DFT results

r2SCAN run on MgHfGeO5 (space group Cmc21, No. 36) (remark: doubtful) finished: harmonic mean of the directional hole effective masses = 2.816 m0
mBJ run on Li2SnGeSe4 (space group Cm, No. 8) (remark: doubtful) finished: harmonic mean of the directional hole effective masses = 0.660 m0
r2SCAN run on Mg4InGaAs2N8 (space group Pm, No. 6) (remark: doubtful) finished: harmonic mean of the directional hole effective masses = 1.515 m0
SCAN run on Rb2AsOF5 (space group I4mm, No. 107) (remark: doubtful) finished: harmonic mean of the directional hole effective masses = 4.156 m0
TASK run on BaSnSSe (space group Pmm2, No. 25) finished: harmonic mean of the directional hole effective masses = 0.260 m0
LDA run on Li7O2I3 (space group I4/mmm, No. 139) finished: harmonic mean of the directional hole effective masses = 1.442 m0
PBEsol+D3(BJ) run on CsCdGaCl6 (space group P312, No. 149) (remark: doubtful) finished: harmonic mean of the directional hole effective masses = 8.608 m0
r2SCAN run on BiAsTa2O8 (space group P-1, No. 2) finished: harmonic mean of the directional hole effective masses = 1.434 m0, highest Gamma-point phonon wavenumber of the calculated cell = 925.4 1/cm
SCAN run on Rb2KInI4 (space group P2/m, No. 10) (remark: doubtful) finished: harmonic mean of the directional hole effective masses = 1.613 m0
TPSS run on Al3AsSb2 (space group I-4m2) finished: harmonic mean of the directional hole effective masses = 0.203 m0
AM05 run on NaCuHgSnS4 (space group I-4, No. 82) (remark: doubtful: the gap is so narrow that the bands may be inverted) finished: harmonic mean of the directional hole effective masses = 0.248 m0
r2SCAN run on NaIn2ClBr2 (space group I4/mmm, No. 139) finished: harmonic mean of the directional hole effective masses = 0.434 m0